DFT results

1. Au1 Cu2 In1 S4 in I-42m: r2SCAN meta-GGA vibrational contribution to the free energy at 50 K 33 meV/atom, vibrational contribution to the free energy at 100 K 27 meV/atom, vibrational contribution to the free energy at 200 K 6 meV/atom, vibrational contribution to the free energy at 298 K -26 meV/atom, vibrational contribution to the free energy at 600 K -166 meV/atom, vibrational contribution to the free energy at 1000 K -410 meV/atom
2. C1 Cl1 La1 N2 in P21/m: r2SCAN meta-GGA vibrational contribution to the free energy at 50 K 85 meV/atom, vibrational contribution to the free energy at 100 K 83 meV/atom, vibrational contribution to the free energy at 200 K 71 meV/atom, vibrational contribution to the free energy at 298 K 51 meV/atom, vibrational contribution to the free energy at 600 K -44 meV/atom, vibrational contribution to the free energy at 1000 K -221 meV/atom
3. Ag2 Cd1 S3 Se1 Sn1 in Cm: r2SCAN+rVV10 vibrational contribution to the free energy at 50 K 27 meV/atom, vibrational contribution to the free energy at 100 K 20 meV/atom, vibrational contribution to the free energy at 200 K -6 meV/atom, vibrational contribution to the free energy at 298 K -43 meV/atom, vibrational contribution to the free energy at 600 K -199 meV/atom, vibrational contribution to the free energy at 1000 K -465 meV/atom
4. O7 Pt2 Y2 in Fd-3m: r2SCAN meta-GGA vibrational contribution to the free energy at 50 K 70 meV/atom, vibrational contribution to the free energy at 100 K 69 meV/atom, vibrational contribution to the free energy at 200 K 61 meV/atom, vibrational contribution to the free energy at 298 K 46 meV/atom, vibrational contribution to the free energy at 600 K -35 meV/atom, vibrational contribution to the free energy at 1000 K -197 meV/atom
5. Ni1 P4 Si3 in I-42m: r2SCAN meta-GGA vibrational contribution to the free energy at 50 K 60 meV/atom, vibrational contribution to the free energy at 100 K 59 meV/atom, vibrational contribution to the free energy at 200 K 50 meV/atom, vibrational contribution to the free energy at 298 K 34 meV/atom, vibrational contribution to the free energy at 600 K -54 meV/atom, vibrational contribution to the free energy at 1000 K -227 meV/atom
6. Er2CdS4 spinel: r2SCAN meta-GGA vibrational contribution to the free energy at 50 K 33 meV/atom, vibrational contribution to the free energy at 100 K 29 meV/atom, vibrational contribution to the free energy at 200 K 9 meV/atom, vibrational contribution to the free energy at 298 K -21 meV/atom, vibrational contribution to the free energy at 600 K -154 meV/atom, vibrational contribution to the free energy at 1000 K -391 meV/atom
7. Al1 Ba1 F6 In1 in P3m1: r2SCAN meta-GGA vibrational contribution to the free energy at 50 K 46 meV/atom, vibrational contribution to the free energy at 100 K 43 meV/atom, vibrational contribution to the free energy at 200 K 26 meV/atom, vibrational contribution to the free energy at 298 K 0.0 meV/atom, vibrational contribution to the free energy at 600 K -118 meV/atom, vibrational contribution to the free energy at 1000 K -333 meV/atom
8. CoCN2 (cobalt cyanamide) in P63/mmc: r2SCAN meta-GGA vibrational contribution to the free energy at 50 K 103 meV/atom, vibrational contribution to the free energy at 100 K 101 meV/atom, vibrational contribution to the free energy at 200 K 94 meV/atom, vibrational contribution to the free energy at 298 K 80 meV/atom, vibrational contribution to the free energy at 600 K 5 meV/atom, vibrational contribution to the free energy at 1000 K -144 meV/atom